Calculated properties

Q: What does HSE give for SrTcO4F (C2/m)?
A: The calculated band gap is 4.7 eV.

Q: What does r²SCAN give for Zr3MnRh2 (P4/mmm) (remark: With all its spins parallel, the crystal lies 19 meV per spin above this order in r2SCAN, which is far more than in the model. So its spins don't follow the model, and none of these values can be relied on)?
A: The mean spins with what they induce (Mn) is 2.36 μB.

Task: estimate the r2SCAN+rVV10 result for AlNSBr3 (P21/c).
Answer: elastic constant (C11) 42.7 GPa, elastic constant (C12) 9.7 GPa, elastic constant (C13) 7.8 GPa, elastic constant (C22) 18.5 GPa, elastic constant (C23) 9.6 GPa and elastic constant (C33) 16.9 GPa

Q: What does r2SCAN+rVV10 give for La6AsP3S2 (C2/m)?
A: The shear modulus is 47.1 GPa, the Young's modulus is 118 GPa, the Poisson ratio is 0.25, the density is 5.43 g/cm³, the hydrostatic bulk modulus is 80.0 GPa and the universal anisotropy index is 1.0.

Q: What does r²SCAN give for Y3Pt2Zn9 (Immm)?
A: The colour CIELAB (L*) is 81, the colour CIELAB (a*) is 2, the colour CIELAB (b*) is 6 and the colour CIELAB (C*) is 6.

Task: estimate the r²SCAN result for Mg2Pd2Au (Cmc21).
Answer: plasma frequency 5.00 eV, rms Fermi velocity 8.11 ×10⁵ m/s, resistivity times mean free path 17.1 ×10⁻¹⁶ Ω m², lowest plasma frequency 4.19 eV, highest plasma frequency 5.70 eV and resistivity times mean free path along best axis 14.2 ×10⁻¹⁶ Ω m²

Task: estimate the r²SCAN result for W2Cr (I4/mmm).
Answer: unscreened plasma energy of free electrons 6.63 eV, sunlight absorbed by an opaque piece 37 %, daylight through a 10 nm film 15 %, width of hyperbolic range 0.00 eV and mean interband ε2 from 800 to 2500 nm 29

Task: estimate the r²SCAN result for Ni2Cu2Zn7 (Imm2).
Answer: permittivity at 633 nm (ε1) -12 and permittivity at 633 nm (ε2) 17

Q: What does r2SCAN+U give for CuCo11O16 (P2/m)?
A: The density is 6.04 g/cm³.

Task: estimate the r2SCAN+U result for Ca2CuIrO6 (P-1).
Answer: sizes of spin moments (with spin-orbit coupling, Cu) 0.65 μB and sizes of spin moments (with spin-orbit coupling, Ir) 1.02 μB

Q: What does r2SCAN+rVV10 give for C18H14N2O4Zn (C2/c)?
A: The shear modulus is 4.0 GPa, the Young's modulus is 10.4 GPa, the Poisson ratio is 0.28, the density is 1.59 g/cm³, the hydrostatic bulk modulus is 4.9 GPa and the universal anisotropy index is 3.7.

Q: What does r2SCAN+rVV10 give for CdAs2 (P41212)?
A: The energy above hull is 22 meV/atom, the cohesive energy is 2.59 eV/atom and the density is 5.37 g/cm³.
Experiment gives CdAs2 (tetragonal, I4122) a density of 5.8 g/cm³.

Q: What does r²SCAN give for SrRuO3 (P21/m)?
A: The quadrupole coupling size (Ru) is 47.4 MHz and the highest NQR line (Ru) is 14.1 MHz.

Q: What does r2SCAN+rVV10 give for the 119Sn Mössbauer spectrum of AgInSn2Se6 (C2/c)?
A: The isomer shift against CaSnO3 or SnO2 (Sn) is 1.70 mm/s, the quadrupole splitting (Sn) is -0.47 mm/s, the field gradient Vzz (Sn) is 5.46 ×10²¹ V/m² and the field gradient's asymmetry (Sn) is 0.51.

Q: What does r2SCAN shifted to the HSE06 gap give for Tl3TbAs2O6 (P-3m1)?
A: The refractive index at long wavelengths is 2.17, the electronic permittivity is 4.72, the refractive index at 589 nm is 2.27, the birefringence at long wavelengths is 0.020, the birefringence at 589 nm is 0.043 and the Abbe number is 17.

Task: estimate the r2SCAN + spin-orbit coupling result for Pb2ZrTiO6 (I4mm).
Answer: valence spin splitting 13 meV, valence spin splitting coefficient α 0.38 eV Å, conduction spin splitting 24 meV and conduction spin splitting coefficient α 0.46 eV Å

Task: estimate the r²SCAN result for SrFe4Ge6 (I-42m).
Answer: states at the Fermi level per eV per atom of its element (Sr 4d) 0.17, states at the Fermi level per eV per atom of its element (Fe 3d) 0.91, states at the Fermi level per eV per atom of its element (Ge 4s) 0.026 and states at the Fermi level per eV per atom of its element (Ge 4p) 0.19

Q: What does r²SCAN give for SrCuAl (C2/m)?
A: The shear modulus is 22.5 GPa, the Young's modulus is 55.9 GPa, the Poisson ratio is 0.24, the density is 4.05 g/cm³, the hydrostatic bulk modulus is 33.9 GPa and the universal anisotropy index is 2.1.

Task: estimate the r²SCAN result for LaZrCu (Cmcm).
Answer: plasma frequency 3.21 eV, rms Fermi velocity 3.33 ×10⁵ m/s, resistivity times mean free path 17.1 ×10⁻¹⁶ Ω m², lowest plasma frequency 2.00 eV, highest plasma frequency 3.98 eV and resistivity times mean free path along best axis 11.9 ×10⁻¹⁶ Ω m²

Task: estimate the r²SCAN result for Ti6PdPt (Pm-3).
Answer: reflectance (450 nm) 48 %, reflectance (550 nm) 63 %, reflectance (633 nm) 67 % and reflectance (650 nm) 67 %

Task: estimate the r²SCAN result for NbFeGe (P4/nmm).
Answer: states at the Fermi level per eV per atom of its element (Nb 4d) 0.71, states at the Fermi level per eV per atom of its element (Fe 3d) 0.36, states at the Fermi level per eV per atom of its element (Ge 4s) 0.006 and states at the Fermi level per eV per atom of its element (Ge 4p) 0.080

Task: estimate the r²SCAN result for KPuGeO5 (C2/c).
Answer: sizes of spin moments (with spin-orbit coupling, Pu) 2.52 μB and net spin moment (with spin-orbit coupling) 2.85 μB per formula unit

Task: estimate the r2SCAN+U result for Y2Co(SO4)2(TeO3)2 (P-1).
Answer: elastic constant (C11) 104 GPa, elastic constant (C12) 22.6 GPa, elastic constant (C13) 38.8 GPa, elastic constant (C22) 104 GPa, elastic constant (C23) 37.3 GPa and elastic constant (C33) 79.8 GPa

Q: What does r²SCAN give for FeB-type HfB?
A: The mean Bader charge (Hf) is 1.37 e and the mean Bader charge (B) is -1.37 e.